Calculated properties

* GaPbIO$_6$(11$\bar{2}$0) surface (P312), 10.3 Å thin film: optPBE-vdW valence band maximum below the vacuum level 7.4 eV
* ordered CaRhSn$_{0.5}$Si$_{0.5}$N (P2$_1$/m): DFT-PBEsol electronic DOS in a window of about ±0.4 eV centered on the Fermi energy 0.247 states/eV per atom, frequency of the highest optical mode at Γ in the computed cell 895.8 cm⁻¹
* Y$_6$C$_2$NTe$_3$ (C2/m): DFT-r2SCAN enthalpy of formation -1.3 eV per atom
* MgZr$_6$Bi$_2$ (P$\bar{6}$2m): DFT-HSE06 computed energy band gap 0.0 eV
* Ru$_4$Cu$_3$Al$_7$ (P4/mmm), substitutional Ga impurity at the Al site ($\mathrm{Ga_{Al}}$) (site 3 of 4), Ga doping level: 14.3%: rev-vdW-DF2 electronic DOS in a window of about ±0.4 eV centered on the Fermi energy 0.360 states/eV per atom
* PdAl$_3$ (Pnma), substitutional Ge impurity at the Al site ($\mathrm{Ge_{Al}}$) (9-fold site), substitution level 1/24: r2SCAN+SOC electronic DOS in a window of about ±0.4 eV centered on the Fermi energy 0.244 states/eV per atom
* CrNi$_5$Cu$_2$ (I4/mmm): DFT-r2SCAN electronic DOS in a window of about ±0.4 eV centered on the Fermi energy 0.917 states/eV per atom, spin polarisation in the vicinity of the Fermi level -5.27 %, maximum atom-resolved spin moment 2.393 μB
* ordered Hf$_{0.25}$Zr$_{0.5}$Ti$_{0.25}$Se$_2$ (P3m1), substitutional Sc impurity at the Zr site ($\mathrm{Sc_{Zr}}$) (site 1 of 2), substitution level 1/8: r2SCAN+D3(BJ) ΔE$_{sub}$ 0.2 eV
* CsAcS2 (R3m), (11-20) surface, 4.4 Å film: DFT-HSE06 valence band maximum below the vacuum level 5.0 eV
* ordered Cd$_{0.5}$Zn$_{0.5}$S$_{0.5}$Se$_{0.5}$(100) surface (Pmn2$_1$), 8.1 Å thin film: r2SCAN+D4 E$_{surf}$ 0.5 J m-2
* Ti$_5$W$_3$C$_4$ (R3m), substitutional vanadium impurity at the W site (site 3 of 3), substitution level 1/12: DFT-r2SCAN electronic DOS in a window of about ±0.4 eV centered on the Fermi energy 0.664 states/eV per atom
* YAuO(100) surface (P4/nmm), 9.5 Å thin film: DFT-PBEsol conduction band minimum below the vacuum level 3.6 eV
* VMnAl$_2$(110) surface (F$\bar{4}$3m), 8.3 Å thin film: DFT-PBEsol (remark: doubtful) maximum atom-resolved spin moment 1.974 μB
* TiSnPtS$_6$ (R3), 2D sheet, 2L: mTASK (remark: doubtful: the cells may differ in a second way, such as a distortion that only some of them made, so their differences needn't come from the stated change) computed energy band gap 1.7 eV
* CaCoPdGe$_2$(100) surface (I$\bar{4}$m2), 8.1 Å thin film: DFT-PBEsol E$_{surf}$ 1.3 J m-2
* BaCaPb(101) surface (P4/nmm), 17.8 Å thin film: DFT-r2SCAN E$_{surf}$ 0.8 J m-2
* Sc$_3$RhNi$_2$Sn$_3$(10$\bar{1}$0) surface (P$\bar{6}$2m), 12.6 Å thin film: DFT-PBEsol work function 3.8 eV
* YScAuAg (P4mm): DFT-r2SCAN average volume per atom 21 Å³ per atom
* ordered Mg$_{0.2}$Hg$_{0.8}$Se$_{0.1}$S$_{0.7}$Te$_{0.2}$ (C2): DFT-PBEsol ΔH$_{mix}$ relative to MgHg$_4$S$_4$Te (I$\bar{4}$m2) and MgHg$_4$Se$_4$Te (I$\bar{4}$m2) -4.945 meV per atom
* Y$_2$PtTe (R$\bar{3}$m): r2SCAN+D3(BJ) enthalpy of formation -1.4 eV per atom
* Co2Ni8Zn (C2/m), (100) surface, 6.1 Å film: DFT-PBEsol E$_{surf}$ 3.0 J m-2
* MnFeGe (Pmmn): HSE12s computed energy band gap 0.0 eV
* Pt$_5$Pd$_3$(110) surface (P4/mmm), 5.9 Å thin film: MACE-MPA-0 (machine-learned potential) E$_{surf}$ 1.8 J m-2
* Ca$_2$AgGa$_3$Al$_4$ (P$\bar{4}$m2), neutral antisite Ag on the Ca sublattice ($\mathrm{Ag_{Ca}}$), pure-element reservoirs, 30-atom supercell: DFT (LDA) (remark: doubtful: it includes the strain energy of another functional's geometry) E$_f$ 2.6 eV